Within rev-vdW-DF2, CHNH2(a) → CNH2(a) + H(a) on the Mo(110) facet (remark: this method missed its lab check) is found to have an activation energy (E_a) relative to the adsorbed reactant state of 0.34 eV.
CH2NC(a) → CHNC(a) + H(a) on the Ru(0001) facet was studied in RPBE//rev-vdW-DF2, where its activation energy (E_a) relative to the adsorbed reactant state equals 0.65 eV.